When In(C3H4N2)(OH)(H2O)4²⁺ (aq) (octahedral, singlet, ligand bound by 1 ring N, protonated at ring N; ligand, in any protonation state: imidazole) is calculated with B3LYP-D4/C-PCM with no outer waters, the highest harmonic wavenumber is 3811 cm-1. We ran HSE06 ΔSCF on r²SCAN+rVV10 geometries on an I atom (in I3Ti; bonded to Ti, and to Si of the surface; one of 2 alike) of reacted TiI4 (split into I3Ti (on Si) and I (on Si)) on bare Si(100), with buckled dimers (p(2×2)) (coverage 0.85 per nm²) (remark: not checked against measurements; other products may be lower) and found that its core-level I 3d5/2 binding-energy shift (relative to I bonded to Ti in gaseous titanium tetraiodide) is -1.15 eV. When Sr-doped brookite TiO2 (1 Sr on Ti sites and 1 oxygen vacancy per 8 f.u.) (energetically preferred among sampled configurations, mechanically free, P1 structure) is calculated with r²SCAN+rVV10 (remark: not checked against measurements; the brookite cell is partly reconstructed; the brookite cell's phonons weren't tested), the mean bond length of Ti is 1.906 Å, the effective coordination number of Ti is 5, the mean bond length of Sr is 2.494 Å and the effective coordination number of Sr is 6.7. When NH2 adsorbed on dried amorphous SiO2, with strained, exposed Si and 1.4 free OH per nm² (coverage 0.69 per nm², intact) is calculated with ωB97M-V//r²SCAN+rVV10 (remark: the same calculation in r2SCAN+rVV10 missed its lab check; one small patch, and a learned potential made the glass; the surface is metastable, as it has a lower form), the adsorption energy (negative if bound) is -1.25 eV. When a pair of neutral V and Nb atoms in vacuum (lowest electronic state obtained, classical binary collision, repulsive part of the potential only, energy in the centre-of-mass frame) is calculated with scalar-relativistic LDA (remark: not checked against measurements), the momentum-transfer cross section (at 100 eV) is 3.52 Å², the momentum-transfer cross section (at 300 eV) is 2.33 Å², the momentum-transfer cross section (at 1000 eV) is 1.32 Å² and the momentum-transfer cross section (at 3000 eV) is 0.668 Å². We ran ωB97M-V//r²SCAN+rVV10 on CoCp2 adsorbed on hydroxylated hexagonal La2O3(0001), with 10.0 OH per nm² (associative (non-dissociative) adsorption at 0.83 nm⁻²) (remark: not checked against measurements; one of several forms of this termination; the surface is metastable, as it has a lower form) and found that its adsorption energy (negative if bound) is -0.80 eV. When gaseous HCO (name: formyl radical) is calculated with ωB97X-D3(BJ), the Hirshfeld charge on the C atom is 0.08 e, the Hirshfeld charge on the O atom is -0.16 e, the Hirshfeld charge on the H atom is 0.08 e, the Hirshfeld spin population on the C atom is 0.57, the Hirshfeld spin population on the O atom is 0.29 and the Hirshfeld spin population on the H atom is 0.14. We ran r²SCAN-D4/SMD//B3LYP-D4 on HCl-induced Si–H bond breaking in the silicon model cluster SiH(SiH3)2–H in water (reactants plus 3 explicit H2O, preformed etchant complex conc. 1 M, direct non-adduct route) (remark: this method missed its lab check) and found that its Gibbs energy of the reactant complex relative to the separated reactants (25 °C) is 30.1 kJ/mol, its Gibbs energy of the transition state relative to the separated reactants (Si-Cl forms, Si-H breaks and 2 H transfers, 25 °C) is 97.8 kJ/mol and its Gibbs energy of the product complex relative to the separated reactants (25 °C) is -4.6 kJ/mol. When one Ir adatom on pseudomorphic 2 ML Ir/Ru(0001) is calculated with transition-state theory on r²SCAN+rVV10 (remark: not checked against measurements; the program warned about an electronic state; the added element's arrangement is assumed), the rate per path of hopping in the easiest direction (25 °C) is 310000 s⁻¹, the rate per path of hopping in the easiest direction (100 °C) is 7.5e+06 s⁻¹, the rate per path of hopping in the easiest direction (250 °C) is 2.9e+08 s⁻¹ and the rate per path of hopping in the easiest direction (400 °C) is 2.2e+09 s⁻¹. When the reaction H2O(g) → OH* + H* (dissociative adsorption; OH goes to the In atom and H to the P atom) at the two atoms of one dimer (bare In and bare P) on clean InP(001)-2×4 with mixed dimers (2.77 nm² cell) is calculated with r²SCAN+rVV10 (remark: this method missed its lab check on barriers), the activation barrier (from the adsorbed state) is 0.89 eV, the transition-state energy (relative to the separated reactants) is 0.26 eV and the reverse barrier is 0.73 eV. When Ta(NMe2)5 adsorbed on chlorinated rutile TiO2(110), with 2.6 terminal Cl and 2.6 bridging Cl per nm² (coverage 0.87 per nm², intact) is calculated with r²SCAN+rVV10 (remark: the gap nearly closes, so it's sensitive to the cell and method), the shortest bond from adsorbate Ta to surface Cl is 2.91 Å, the largest change in Ta-N bond length on adsorption is 0.106 Å and the largest change in C-H bond length on adsorption is 0.010 Å. When gaseous CBr⁻ (triplet, anion of: bromomethylidyne radical) is calculated with PBE0-D3(BJ)//ωB97X-D3(BJ) (remark: the singlet is spin-contaminated, so the true gap is probably about twice this), the electronic energy of the singlet relative to the triplet is 0.35 eV.